## Pt4 Ta3 in I4/mmm, tetragonal, (110) slab, 4.7 Å slab
r2SCAN meta-GGA results
average nearest-neighbour interatomic distance: 2.567 Å
distance between the top and bottom atomic planes of the slab: 2.445 Å
closest atom–atom distance: 2.553 Å

## SnPS3 in P21/c, Se substituting for P, 1 in 8
HSE06 hybrid DFT results
net μ_spin per cell: 1 Bohr magnetons
highest spin magnetic moment among all atomic sites: 0.365 Bohr magnetons

## Ir1 Nb1 in Pmma, orthorhombic, substitutional vanadium impurity at the Nb site (site 2 of 2), 1 out of 12
r2SCAN meta-GGA results
substitution energy: 0.22 eV

## Cu1 Lu2 Pd1 in Pmc21, orthorhombic
DFT (PBEsol) results
mean atomic volume: 19.8 A^3/atom